DFT results

ordered In0.5Ga0.5SeI (space group Cm, No. 8), +0.75% biaxial strain in the (010) plane; r2SCAN+D3(BJ); volume per atom 33.9 Å³ per atom
Y6C3Se2S (space group C2/m, No. 12), +1.5% biaxial strain in the (001) plane; DFT-r2SCAN; frequency of the lowest Γ-point optical mode (negative values denote imaginary frequencies) 114.6 cm-1
HfPtSi (space group F-43m), +2% uniaxial strain along [001]; PBE0; theoretical energy band gap 2.44 eV
MgAg4Sn (space group F-43m, No. 216); DFT-HSE06; frequency of the lowest Γ-point optical mode (negative values denote imaginary frequencies) -44.92 cm-1
Na3MnH6 (space group R-3, No. 148), -3.6% biaxial strain in the (11-20) plane, other dimensions held; DFT-PBEsol (remark: without LO-TO splitting); highest optical phonon frequency at Γ 1882 cm-1
Mg2Al (space group P63/mmc, No. 194); DFT (LDA); enthalpy of formation 0.07 eV per atom
ordered In0.2Ga0.8P0.6Sb0.4 (space group R3m, No. 160), -1.5% biaxial strain in the (0001) plane; PET-OMAD-S+D3(BJ) (machine-learned potential); frequency of the lowest Γ-point optical mode (negative values denote imaginary frequencies) 30.96 cm-1
Ca2AuCuP2 (space group P-6m2), -0.5% biaxial strain in the (10-10) plane; DFT-PBEsol; volume per atom 19.0 Å³ per atom
ordered Ca2NCl0.5I0.5 (space group P-6m2, No. 187), -1% uniaxial strain along [11-20]; DFT-PBEsol (remark: without LO-TO splitting); highest optical phonon frequency at Γ 489 cm-1
Hf2ZrCrN2 (space group Amm2); DFT-r2SCAN; net magnetization 0.26 μB/atom
Na2SrPbCl6 (space group R3, No. 146); MACE-MPA-0 (machine-learned potential); enthalpy of formation -1.93 eV per atom
Li2HgSiS3Se (space group Cm, No. 8); DFT-r2SCAN; theoretical energy band gap 1.92 eV
ordered Hf0.5Zr1.5P (space group I4mm, No. 107); BLYP; volume per atom 19.2 Å³ per atom
α-rhombohedral elemental boron, +2.4% biaxial strain in the (0001) plane; r2SCAN+D4; ε(0) 9.2; vs lab value: unstrained B (β-rhombohedral, R-3m): static permittivity = 11.55 (DC)
ordered BaSe0.75Te0.25 (space group I4/mmm, No. 139); DFT-HSE06; theoretical minimum direct band gap 2.648 eV
aluminium tantalate (space group C2/m, No. 12); DFT-HSE06; theoretical energy band gap 5.74 eV
antiperovskite Ca3SnO (space group Pm-3m), +2.25% biaxial strain in the (110) plane; PET-OMat-S+D3(BJ) (machine-learned potential) (remark: without LO-TO splitting); highest optical phonon frequency at Γ 292 cm-1
GaSbO3 (space group R3m, No. 160), at 1.5 GPa; DFT-r2SCAN (remark: doubtful: two programs disagree under PBEsol); theoretical energy band gap 3.42 eV
Pb3SnO6 (space group R-3, No. 148), at 1.5 GPa; DFT-HSE06; volume strain ε_V -1.196 %
VB3 (space group R-3m); DFT-PBEsol (remark: without LO-TO splitting); highest optical phonon frequency at Γ 941 cm-1
Ta5NbN6 (space group P-6); PET-OMAD-S (machine-learned potential); Voigt–Reuss–Hill shear modulus 173.4 GPa; aggregate Young's modulus Y (VRH) 433.8 GPa; second-order elastic constant C11 480.1 GPa; second-order elastic constant C12 210.6 GPa; second-order elastic constant C13 153.5 GPa; second-order elastic constant C33 621.8 GPa
TaW4Ru (space group P-3m1); LAK; volume per atom 16.4 Å³ per atom
WOBr2I2 (space group C2/m, No. 12); DFT-HSE06 (remark: doubtful); theoretical energy band gap 0.32 eV
CuGaSTe (space group I212121, No. 24); DFT-PBEsol; Voigt–Reuss–Hill shear modulus 29.82 GPa; aggregate Young's modulus Y (VRH) 78.10 GPa; Poisson's ratio (Hill) 0.309; longitudinal sound velocity v_l (polycrystalline) 4.449 km s⁻¹; polycrystalline shear wave velocity 2.337 km s⁻¹; Debye temperature derived from elastic moduli 276.6 K
HfCu2Al (space group Fm-3m, No. 225), on the lattice of TiCu2Al; DFT-HSE06 (remark: without LO-TO splitting); highest optical phonon frequency at Γ 306 cm-1
EuMn2P2 (space group P-3m1, No. 164), on the lattice of EuMn2As2; DFT-r2SCAN (remark: doubtful); frequency of the lowest Γ-point optical mode (negative values denote imaginary frequencies) 89.47 cm-1
Cu2SnSb (space group R-3m, No. 166); DFT-PBEsol; volume per atom 19.0 Å³ per atom
MgScPt (space group Cmcm, No. 63), -4.5% biaxial strain in the (001) plane; r2SCAN+SOC; density of states within about 0.2 eV of the Fermi energy 0.555 states/eV per atom; energy relative to the unstrained structure 43.78 meV atom⁻¹; mean in-plane stress σ_∥ (positive = tensile) -8.541 GPa
SrPtSb2 (space group Cmmm, No. 65); HISS; theoretical energy band gap 0.00 eV
double perovskite Sr2AlTaO6 (space group Fm-3m), -1.2% uniaxial strain along [001]; DFT-PBEsol; energy relative to the unstrained structure 1.545 meV atom⁻¹; uniaxial stress σ (positive in tension) -3.368 GPa
NbIr3 (space group Pm-3m), +0.75% biaxial strain in the (001) plane; PBEsol+DMFT; largest long-lived d-shell local moment in the paramagnetic state 0.040 μ_B; largest instantaneous d-electron local moment 1.691 μ_B; mass enhancement m*/m 1.011
BeZnTe2 (space group I-42d); MS0; average electron effective mass 0.35 m_e